Computed values

r²SCAN+rVV10 predicts that rhombohedral Cu4S3Te [R-3m, #166] has a net magnetization of 0.0 μB/atom.

r²SCAN+rVV10 gives monoclinic CaO4Sb2 [C2/m, #12] a V/N of 16 Å^3/atom.

vdW-DF-cx gives orthorhombic Br3CaIn [Cmcm, #63] a net magnetization of 0.0 μB/atom.

HSE06, of the electrons alone, at long wavelengths predicts that orthorhombic AuCuS [Cmcm, #63] has a birefringence of 0.414 and an index of refraction of 2.810.

r²SCAN+rVV10 predicts that Cs2RbAlCl6 [Fm-3m] has a V/N of 31 Å^3/atom.

DFT (r2SCAN) predicts that Ca3Ir2PtSn3 [P-62m] has a density ρ of 9.01 g/cm³, an energy relative to competing phases of 74 meV/atom, a crystal binding energy relative to isolated atoms of 4.66 eV per atom and an electronic density of states at the Fermi level N(EF) of 0.56 per eV per atom.

vdW-DF-cx predicts that orthorhombic BiCu [Pmma, #51] has a net magnetization of 0.0 μB/atom.

DFT (r2SCAN) gives monoclinic Cu3S8Ta2Tl3 [C2, #5] an effective hole mass mh* along the direction of largest mass of 8.76 m_0 and an energy separation to the next band at the valence band maximum of 0.20 eV.